Within HSE06, the (0 0 1) face of Mo6W5Ta (#71) (20.1 Å thick film) is found to have a calculated energy band gap of 0.00 eV. Within PBEsol, GaZnRh4Sc2 (#123) is found to have a calculated energy band gap of 0.00 eV.